- IrCo2CuAl4 (R-3m): r2SCAN density ρ 8.140 g/cm3, mean nearest-neighbour distance 2.505 Å, lattice constant a 4.110 Å, c-axis length 20.15 Å, mean bond length between the Ir site and its 8 nearest neighbours 2.529 Å
- CrMoB2 (Amm2): M06-SX N(E) within ~0.2 eV of E_F 0.302 states/eV per atom, mean magnitude of the group velocity on the Fermi surface 7.272 10⁵ m/s
- D022-TiNi3: PET-OMat-S (machine-learned potential) C44 113.2 GPa, VRH Poisson's ratio 0.311, longitudinal wave velocity of the polycrystalline aggregate 6.083 km s⁻¹, transverse elastic wave velocity in the polycrystal 3.183 km s⁻¹, elastic Debye temperature θ_D 466.6 K
- ScAlCl6, freestanding sheet, strained +0.75% along both in-plane axes: r2SCAN electron affinity 4.11 eV
- KNaMnCl6 (C2), parallel spins: PBEsol+U mean atomic volume 28.1 A^3/atom
- InGa3As3Sb (P3m1): PET-OMAD-S (machine-learned potential) C44 25.17 GPa, VRH Poisson's ratio 0.275, Vickers hardness predicted by an empirical model 4.448 GPa, longitudinal wave velocity of the polycrystalline aggregate 4.171 km s⁻¹, transverse elastic wave velocity in the polycrystal 2.325 km s⁻¹, elastic Debye temperature θ_D 261.7 K
- C16H10HgN4O2 (P-1), at 4.5 GPa: GLLB-SC calculated E_g 2.34 eV
- W6CoPtNi4 (Amm2), biaxial ε_∥ = -4.5%, (100) plane: OFR2 calculated E_g 0.00 eV
- Ti2Ta2Nb2C3 (C2/m), -0.75% biaxial strain in the (001) plane: LAK N(E) within ~0.2 eV of E_F 0.376 states/eV per atom
- La3Ag2NiGa2Sn (Cm): r²SCAN+rVV10 enthalpy of formation -0.53 eV per atom
- Co2HfSi2 (I4/mmm), +1% uniaxial strain parallel to [110]: HSE06 N(E) within ~0.2 eV of E_F 0.288 states/eV per atom
- ordered Ta0.75Nb0.25Mo (P4/mmm): r2SCAN calculated E_g 0.00 eV
- RhCoNi2Pt2 (Cm): HSE06 N(E) within ~0.2 eV of E_F 0.442 states/eV per atom, spin polarization near E_F -43.01 %, maximum local spin moment 2.341 μB
- Ba2Si3O8 (P2_1), biaxial ε_∥ = -0.75%, (001) plane: HSEsol+SOC (remark: doubtful) hole effective mass (harmonic mean over directions) 4.966 m_e
- Ba6InBiSb (P-6): TASK N(E) within ~0.2 eV of E_F 0.681 states/eV per atom
- Al2B6N5P3 (P3m1): GFN1-xTB (tight binding) calculated minimum direct band gap 0.650 eV
- Gd2BiO2 (I4/mmm): EV93 total magnetic moment per atom 2.79 μ_B/atom
- CS2 (Pa-3): rVV10 average electron effective mass 1.98 m_e
- MnCo7 (P-6m2): LDA (remark: doubtful) N(E) within ~0.2 eV of E_F 1.150 states/eV per atom, spin polarization near E_F -9.43 %, G_VRH 143.7 GPa, Hill-averaged Young's modulus 363.8 GPa, C11 457.9 GPa, C12 169.5 GPa
- MnPtSi2 (P21), no spin: PBEsol calculated E_g 0.00 eV
- NaBrF2 (R-3m), at a pressure of 15 GPa: r2SCAN mean atomic volume 13.9 A^3/atom
- BeAs2 (P21/c), at 5 GPa: r2SCAN (remark: doubtful) average electron effective mass 0.61 m_e
- CoAg (R-3m), FM: mBEEF (remark: doubtful: it includes the strain energy of another functional's geometry) enthalpy of formation 0.37 eV per atom
- Co2AuCu2In (P3m1), at a pressure of 8 GPa: PBEsol+DMFT largest persistent d-electron local moment in the paramagnet 0.632 μB, largest equal-time local magnetic moment of any d shell 1.490 μB, mass enhancement factor 2.143